Computed values

formula & case & method & S(TS) − S(separated reactants) at 298 K and 1 bar on the doublet spin surface [J/(mol K)] & ZPE contribution to ΔH‡ relative to the separated reactants on the doublet surface [kJ mol⁻¹] \\
\hline
gas-phase abstraction Cu(P(CH3)3)(acac) + H → Cu(P(CH2)(CH3)2)(acac) + H2 & acac: acetylacetonate & ωB97X-D3(BJ) & -89.9 & -6.3 \\